{"formula": "rhombohedral ZnRh4Hf2Sc", "sg": "R-3m", "case": "(10-10) surface plane, 5.2 Å thick layer", "xc": "r2SCAN", "remark": "doubtful", "average DOS within approximately ±0.2 eV of the Fermi level [states/eV per atom]": 0.553}
{"formula": "tetragonal U2N2Te", "sg": "I4/mmm", "case": "(101) surface plane, 3.7 Å thick layer", "xc": "PBEsol+SOC", "average DOS within approximately ±0.2 eV of the Fermi level [states/eV per atom]": 2.159, "largest atomic spin magnetic moment [μ_B]": 1.538, "max. abs. orbital moment on a single atom [μ_B]": 2.642}
{"formula": "trigonal Ni2ZrLaGe2", "sg": "P-3m1", "case": "(11-20) surface plane, 4.2 Å thick layer", "xc": "HISS", "average DOS within approximately ±0.2 eV of the Fermi level [states/eV per atom]": 0.675}
{"formula": "CaIn2Ir4Sn4", "sg": "I-42m", "case": "(001) surface, 4.8 Å film", "xc": "optB88-vdW", "average DOS within approximately ±0.2 eV of the Fermi level [states/eV per atom]": 0.995}